HSE06, as a correction to r2SCAN+rVV10 run on (101) Li3TlF6 surface in P2_1/c, #14 (remark: about 0.5 eV less on a face of like energy) finished: ionisation energy by HSE06 = 10.33 eV, electron affinity by HSE06 = 4.90 eV
HSE06, as a correction to r2SCAN+rVV10 run on GdNb2O6 in P-1, (112) surface finished: ionisation energy by HSE06 = 4.17 eV, electron affinity by HSE06 at the most stable face = 2.75 eV
HSE06, as a correction to r2SCAN+rVV10 run on (131) LiMgCoO3 surface in C2/m, #12 finished: ionisation energy by HSE06 = 6.06 eV, electron affinity by HSE06 = 1.78 eV
HSE06, as a correction to r2SCAN+rVV10 run on AsP3S6 in P21/m, (100) surface finished: ionisation energy by HSE06 = 6.43 eV, electron affinity by HSE06 = 3.61 eV